{"compound": "orthorhombic TlGaAlP3 (thallium gallium aluminum phosphide)", "space_group": "Imm2, No. 44", "method": "PET-MAD-S 1.6 (machine-learned potential)", "remark": "without LO-TO splitting", "top zone-centre optical mode [cm-1]": 424}